Simulation summary

At the GGA-PBEsol level, Fe3InC (Pm-3m) shows a N(E) within ~0.4 eV of E<sub>F</sub> of 1.007 states/eV per atom, a spin polarization near E<sub>F</sub> of -38.66 %, a VRH shear modulus G of 110.4 GPa, a Young's modulus E in the Hill approximation of 285.4 GPa, a single-crystal elastic constant C11 of 426.1 GPa and a single-crystal elastic constant C12 of 131.2 GPa. At the DFT-LDA level, a neutral Al vacancy in MgAl2 (P-3m1) (27-atom cell) shows a N(E) within ~0.4 eV of E<sub>F</sub> of 0.384 states/eV per atom. At the revPBE level, Ta<sub>Nb</sub> in NbWS<sub>2</sub>Te<sub>2</sub> (P3m1) (25% Ta) (remark: doubtful: the cells may differ in a second way, such as a distortion that only some of them made, so their differences needn't come from the stated change) shows a N(E) within ~0.4 eV of E<sub>F</sub> of 0.417 states/eV per atom. According to optB88-vdW, ordered Hf<sub>2.5</sub>Ti<sub>0.5</sub>MoN<sub>2</sub> (C2) has a N(E) within ~0.4 eV of E<sub>F</sub> of 0.566 states/eV per atom. According to PW91, Si<sub>Cr</sub><sup>×</sup> in trichromium silicide (Pm-3n) (32-atom cell) has a N(E) within ~0.4 eV of E<sub>F</sub> of 0.735 states/eV per atom. According to r²SCAN, Ga<sub>3</sub>AsSb<sub>2</sub> (P3m1) (remark: doubtful) has a N(E) within ~0.4 eV of E<sub>F</sub> of 0.026 states/eV per atom. At the GGA-PBE level, Cu<sub>Ni</sub> in YNi<sub>2</sub>Si<sub>2</sub> (I4/mmm) (25% Cu) shows a N(E) within ~0.4 eV of E<sub>F</sub> of 0.512 states/eV per atom. According to r²SCAN, Hf<sub>2</sub>Zr<sub>2</sub>N<sub>3</sub> (R3m) (remark: doubtful) has a N(E) within ~0.4 eV of E<sub>F</sub> of 0.422 states/eV per atom. According to GGA-PBE, Sr3CdIrO6 (R-3c) (remark: doubtful) has a N(E) within ~0.4 eV of E<sub>F</sub> of 0.340 states/eV per atom and a spin polarization near E<sub>F</sub> of -44.78 %. At the GGA-PBEsol level, Nb substituting for Ta (12-fold site) in Ta3W4Mo (Pmm2) (8.33% Nb) shows a N(E) within ~0.4 eV of E<sub>F</sub> of 0.769 states/eV per atom. According to GGA-PBEsol, Nb<sub>2</sub>CN (Imma) has a N(E) within ~0.4 eV of E<sub>F</sub> of 0.374 states/eV per atom. At the r²SCAN+D3(BJ)-ATM level, Zr<sub>V</sub> (next to 6 Si, 4 Ta and 2 V) in V<sub>2</sub>TaMoSi<sub>4</sub> (Pmm2) (12.5% Zr) shows a N(E) within ~0.4 eV of E<sub>F</sub> of 0.556 states/eV per atom. At the r²SCAN+D3(BJ) level, Ac<sub>3</sub>In (P6<sub>3</sub>/mmc) shows a N(E) within ~0.4 eV of E<sub>F</sub> of 1.005 states/eV per atom. At the PBE+D3(BJ) level, In substituting for Hf (site 5 of 5) in Hf5Se6Te4 (P3m1) (6.67% In) shows a N(E) within ~0.4 eV of E<sub>F</sub> of 0.231 states/eV per atom. According to DFT-LDA, C<sub>N</sub> (next to 4 Cr and 2 Ti) in ordered Zr<sub>0.5</sub>Ti<sub>1.5</sub>CrN<sub>3</sub> (P2/m) (16.7% C) has a N(E) within ~0.4 eV of E<sub>F</sub> of 0.531 states/eV per atom, a spin polarization near E<sub>F</sub> of 16.85 %, a net magnetic moment of the simulation cell (spin only) of 3.337 μB and a max. atomic spin moment m<sub>s</sub> of 1.544 μB. According to GGA-PBEsol, a neutral V-on-Nb antisite (site 2 of 2) in Nb4VSe8 (P63/mmc) (26-atom cell) has a N(E) within ~0.4 eV of E<sub>F</sub> of 0.427 states/eV per atom, a spin polarization near E<sub>F</sub> of 29.04 %, a net magnetic moment of the simulation cell (spin only) of 3.328 μB and a max. atomic spin moment m<sub>s</sub> of 1.565 μB.